compound  case  theory  remark  Se 4p character of the excess-electron orbital in the fragmented anion [%]  RMS orbital radius r_rms of the additional electron in the fragmented negative ion [Å]
gaseous SeMe(tBu)  name: (tert-butyl)(methyl)selenium  ωB97M-V//ωB97X-D3(BJ)  the ion is at best metastable  92  1.7